compound; space group; functional; result
orthorhombic TlCuZrSe₂S; Cmcm; r2SCAN shifted to the HSE06 gap; "refractive index n along [100] at λ = 589 nm 3.42; b-axis refractive index at 589 nm 3.23; refractive index at 589 nm for light polarized along c 4.13"
monoclinic ZnGe₂VO₆; P2₁/c; r2SCAN+U shifted to the HSE06 gap; "b-axis refractive index at 589 nm 1.88; index of refraction at 50° to the a-axis for a wavelength of 589 nm 1.90; refractive index n for 589 nm light polarised at 37° to the c axis 1.91"
trigonal thallium chromium tungsten oxide (TlCrWO₆); P312; r2SCAN+U shifted to the HSE06 gap; "n(E ⊥ c) at 589 nm 2.58; refractive index at 589 nm for light polarized along c 2.48"
monoclinic lithium nickel tantalum oxide (Li₄NiTaO₆); C2; r2SCAN+U shifted to the HSE06 gap; "refractive index n for 589 nm light polarised at 37° to the c axis 2.11; b-axis refractive index at 589 nm 2.19; index of refraction at 19° to the a-axis for a wavelength of 589 nm 2.40"
monoclinic rubidium zirconium sulfide (Rb₃ZrS₃); C2/m; r2SCAN+rVV10 shifted to the HSE06 gap; "index of refraction at 16° to the a-axis for a wavelength of 589 nm 1.70; b-axis refractive index at 589 nm 2.04; refractive index n for 589 nm light polarised at 28° to the c axis 2.43"
rhombohedral magnesium gallium telluride (MgGa₂Te₄); R3̄m; r2SCAN+rVV10 shifted to the HSE06 gap; "n(E ⊥ c) at 589 nm 3.06; refractive index at 589 nm for light polarized along c 3.55"
monoclinic CsNa₂Be₆(BO₃)₅; C2; r2SCAN shifted to the HSE06 gap; "index of refraction at 25° to the a-axis for a wavelength of 589 nm 1.54; b-axis refractive index at 589 nm 1.55; refractive index n for 589 nm light polarised at 38° to the c axis 1.58"
monoclinic CdSn₂O₂IBr; Cm; r2SCAN+rVV10 shifted to the HSE06 gap; "refractive index n for 589 nm light polarised normal to (001) 2.35; b-axis refractive index at 589 nm 2.50; refractive index n along [100] at λ = 589 nm 2.70"
LaGaPoO6; P-31c; r2SCAN shifted to the HSE06 gap; "n(E ⊥ c) at 589 nm 2.09; refractive index at 589 nm for light polarized along c 2.02"
monoclinic YS₂ (yttrium disulfide); P2₁/c; r2SCAN shifted to the HSE06 gap; "refractive index n along [100] at λ = 589 nm 2.79; b-axis refractive index at 589 nm 3.17; refractive index at 589 nm for light polarized along c 3.53"
CaAlSiO4(OH); P212121; r2SCAN shifted to the HSE06 gap; "refractive index n along [100] at λ = 589 nm 1.70; b-axis refractive index at 589 nm 1.71; refractive index at 589 nm for light polarized along c 1.71"
orthorhombic sodium zinc cobalt fluoride (Na₂ZnCoF₇); Imma; r2SCAN+U shifted to the HSE06 gap; "refractive index n along [100] at λ = 589 nm 1.53; b-axis refractive index at 589 nm 1.54; refractive index at 589 nm for light polarized along c 1.51"
orthorhombic SrSc₂O₄ (strontium scandate); Cmcm; r2SCAN shifted to the HSE06 gap; "refractive index n along [100] at λ = 589 nm 2.02; b-axis refractive index at 589 nm 2.00; refractive index at 589 nm for light polarized along c 2.00"
triclinic Rb₂HgB₉Se₉; P1̄; r2SCAN shifted to the HSE06 gap; "refractive index n at 40° from [010] (λ = 589 nm) 2.09; refractive index n at 51° from [010] (λ = 589 nm) 2.29; index of refraction at 37° to the a-axis for a wavelength of 589 nm 2.32"
monoclinic BaCe(PO₄)₂ (barium cerium(IV) phosphate); C2/c; r2SCAN shifted to the HSE06 gap; "refractive index (589 nm, nearly ⊥ bc plane) 1.91; refractive index n for 589 nm light polarised at 3° to the c axis 2.02; b-axis refractive index at 589 nm 2.06"
AgScS2; R-3m; r2SCAN shifted to the HSE06 gap; "n(E ⊥ c) at 589 nm 2.93; refractive index at 589 nm for light polarized along c 2.81"
CsGdZnTe2Se; Cmcm; r2SCAN+rVV10 shifted to the HSE06 gap; "refractive index n along [100] at λ = 589 nm 2.98; b-axis refractive index at 589 nm 2.66; refractive index at 589 nm for light polarized along c 2.79"
triclinic C₃H₁₀N₁₀O; P1̄; r2SCAN+rVV10 shifted to the HSE06 gap; "index of refraction at 24° to the a-axis for a wavelength of 589 nm 1.49; refractive index n at 4° from [010] (λ = 589 nm) 1.74; refractive index n for 589 nm light polarised at 26° to the c axis 1.98"
trigonal NiHfTeO₆; P3̄1c; r2SCAN+U shifted to the HSE06 gap; "n(E ⊥ c) at 589 nm 2.07; refractive index at 589 nm for light polarized along c 1.95"
orthorhombic bismuth indium tin sulfide (BiInSn₂S₅); Cmc2₁; r2SCAN+rVV10 shifted to the HSE06 gap; "refractive index n along [100] at λ = 589 nm 4.48; b-axis refractive index at 589 nm 3.65; refractive index at 589 nm for light polarized along c 4.10"
monoclinic Ta₃SBr₇; Cm; r2SCAN+rVV10 shifted to the HSE06 gap; "index of refraction at 19° to the a-axis for a wavelength of 589 nm 2.08; b-axis refractive index at 589 nm 2.19; refractive index n for 589 nm light polarised at 25° to the c axis 2.36"
monoclinic C₆H₈N₂O₂; P2₁/c; r2SCAN+rVV10 shifted to the HSE06 gap; "refractive index n for 589 nm light polarised at 39° to the c axis 1.54; b-axis refractive index at 589 nm 2.01; index of refraction at 51° to the a-axis for a wavelength of 589 nm 2.51"
triclinic C₂₀H₂₄N₈O₆S₆; P1̄; r2SCAN+rVV10 shifted to the HSE06 gap; "refractive index n at 18° from [010] (λ = 589 nm) 1.49; index of refraction at 21° to the a-axis for a wavelength of 589 nm 2.03; refractive index n for 589 nm light polarised at 22° to the c axis 2.37"
monoclinic Ce₂VO₂Se₂; C2/m; r2SCAN shifted to the HSE06 gap; "b-axis refractive index at 589 nm 2.81; refractive index n for 589 nm light polarised at 14° to the c axis 2.85; index of refraction at 18° to the a-axis for a wavelength of 589 nm 3.09"
rhombohedral promethium cobalt hydride (PmCoH₆); R3̄m; r2SCAN shifted to the HSE06 gap; "n(E ⊥ c) at 589 nm 2.53; refractive index at 589 nm for light polarized along c 2.60"
KMnNpCl6; P-31c; r2SCAN+U+rVV10 shifted to the HSE06 gap; "n(E ⊥ c) at 589 nm 1.71; refractive index at 589 nm for light polarized along c 1.67"
orthorhombic ZnGeO₃ (zinc metagermanate); Amm2; r2SCAN shifted to the HSE06 gap; "refractive index n along [100] at λ = 589 nm 1.76; b-axis refractive index at 589 nm 1.76; refractive index at 589 nm for light polarized along c 1.68"
monoclinic C₂H₂F₅N₃S; P2₁/c; r2SCAN+rVV10 shifted to the HSE06 gap; "index of refraction at 40° to the a-axis for a wavelength of 589 nm 1.56; b-axis refractive index at 589 nm 1.59; refractive index n for 589 nm light polarised at 17° to the c axis 1.66"
monoclinic beryllium platinum bromide (Be₂PtBr₈); C2/m; r2SCAN+rVV10 shifted to the HSE06 gap; "b-axis refractive index at 589 nm 2.77; index of refraction at 19° to the a-axis for a wavelength of 589 nm 3.06; refractive index n for 589 nm light polarised at 19° to the c axis 3.23"
monoclinic potassium tungsten fluoride (KWF₅); C2/c; r2SCAN+U shifted to the HSE06 gap; "refractive index at 589 nm for light polarized along c 1.45; b-axis refractive index at 589 nm 1.48; index of refraction for 589 nm light polarized perpendicular to the bc-plane 1.49"
orthorhombic NaZn₂(SeO₃)₂(OH); Pnma; r2SCAN shifted to the HSE06 gap; "refractive index n along [100] at λ = 589 nm 1.80; b-axis refractive index at 589 nm 1.84; refractive index at 589 nm for light polarized along c 1.78"
Ba2CaOs3O12; C2; r2SCAN shifted to the HSE06 gap; "b-axis refractive index at 589 nm 2.15; refractive index n for 589 nm light polarised at 49° to the c axis 2.35; index of refraction at 18° to the a-axis for a wavelength of 589 nm 2.64"